1. BiSb3Te6 [Cm], (010) surface, 6.4 Å film: GGA-PBEsol DOS near E_F (about ±0.2 eV) 0.397 states/eV per atom
2. ordered MnS0.5Se0.5(11-20) surface [P3m1], film thickness 6.0 Å: vdW-DF2 (remark: not the ground state; doubtful) DOS near E_F (about ±0.2 eV) 0.345 states/eV per atom, spin polarization near the Fermi level 60.08 %
3. Mg-Rh compound MgRh, (110) film, ~11 Å thick, outermost Rh replaced by Ni: WC (remark: doubtful) DOS near E_F (about ±0.2 eV) 0.569 states/eV per atom
4. ordered Hf0.5Zr0.5N(001) surface [I4_1/amd], film thickness 4.6 Å: r²SCAN DOS near E_F (about ±0.2 eV) 0.498 states/eV per atom
5. Au5Ag, (100) film, about 14 Å thick ({111} on the underlying cubic axes): PBEsol+SOC DOS near E_F (about ±0.2 eV) 0.308 states/eV per atom
6. Lu(0001) surface [P6_3/mmc], film thickness 21.9 Å: GGA-PBEsol DOS near E_F (about ±0.2 eV) 2.054 states/eV per atom
7. Pd2InSb [Pmn21], (100) surface, 7.9 Å film: GGA-PBEsol DOS near E_F (about ±0.2 eV) 0.389 states/eV per atom
8. Cu(001) surface [Fm-3m], film thickness 8.9 Å: GGA-PBEsol DOS near E_F (about ±0.2 eV) 0.281 states/eV per atom
9. MnS2 [Pa-3], (001) surface, 8.2 Å film: GGA-PBEsol (remark: doubtful) DOS near E_F (about ±0.2 eV) 0.461 states/eV per atom, spin polarization near the Fermi level -3.06 %, highest spin moment of any atom 2.686 Bohr magnetons
10. ordered TiNiGe0.5Si0.5(010) surface [P2_1/m], film thickness 7.3 Å: r²SCAN DOS near E_F (about ±0.2 eV) 0.896 states/eV per atom
11. face-centered cubic Au(001) surface, film thickness 6.2 Å: rSCAN DOS near E_F (about ±0.2 eV) 0.282 states/eV per atom
12. Mn-Cu compound MnCu [R-3m], (11-20) face, film thickness 9.0 Å: GGA-PBE (remark: not the ground state) DOS near E_F (about ±0.2 eV) 0.825 states/eV per atom, spin polarization near the Fermi level -49.50 %, highest spin moment of any atom 3.868 Bohr magnetons